Simulation summary

| Crystal | Functional | Work of separation per unit area [J/m2] | Shortest distance across the interface [angstrom] | Interface dipole [eV] |
|---|---|---|---|---|
| rhombohedral SrCN₂(01-12) with a monoclinic ZnV₂O₆(001) overlayer | r²SCAN+rVV10 | 0.758 | 2.06 | 1.79 |
| monoclinic InTaO₄(010) with a rhombohedral NaHF₂(01-12) overlayer, lattice match 2 | r²SCAN+rVV10 | 0.770 | 2.23 | -1.55 |